At the r2SCAN meta-GGA level, In2O3 (Ia-3) with Bi on 3.12% of the In sites (9.5×10²⁰ cm⁻³) (periodic array of neutral dopants, site beside 6 O, at the undoped r2SCAN lattice, a competing form, moved to the site beside 6 O, site symmetry 2) (remark: not checked against measurements) shows an energy relative to the lowest-energy form with site symmetry -3 of 0.02 eV, a mean nearest-neighbour distance of bismuth of 2.314 Å, a minimum nearest-neighbor bond length d_min of Bi of 2.252 Å, a max. Bi NN distance of 2.365 Å and a displacement Δr of Bi relative to the host lattice site of 0.03 Å.